Simulation summary

crystal	system	functional	remark	result
initially bare rutile SnO2(110), after adsorbing 3.1 HCl per nm²	1.29 nm² cell	rev-vdW-DF2//r2SCAN+rVV10	sensitive to the slab's thickness	vacuum level shift relative to the unmodified surface, referenced to the electrostatic potential deep in the slab 0.01 eV
rutile TiO2 with 1 Ti replaced by Al and 1 O by F in a supercell of 8 formula units	fully strained single-domain (101) epilayer on IrO2, lowest-energy configuration sampled, SG P1, axes as in ideal rutile, at 0 K and constant strain	LDA	the same calculation in r2SCAN+rVV10 missed its lab check; for one orientation of the dopants; undoped rutile TiO2 comes out much too soft	average static dielectric constant 93.0; static out-of-plane permittivity 97.4; total (electronic + ionic) dielectric constant along a 94.6; b-axis static k value 76.8; static permittivity ε_c 108
adsorbed AlBr3 on Al/Sc-terminated Al3Sc(111)	-	optB88-vdW//rev-vdW-DF2	the same calculation in rev-vdW-DF2 missed its lab check	energy of adsorption (negative = exothermic) -2.08 eV; formation energy (reference species: Al(s), HBr(g), H2(g)) -5.34 eV
wurtzite AlN alloyed with Mg and Ti at 16.7% and 16.7% of the cation sites, respectively	fully relaxed, single Al32Mg8Ti8N48 SQS, single domain	HSE06	not checked against measurements	piezoelectric modulus e33 1.86 C/m²; piezoelectric modulus e31 -0.57 C/m²; piezoelectric modulus e15 -0.22 C/m²; piezoelectric modulus e31,f of a laterally clamped film -1.43 C/m²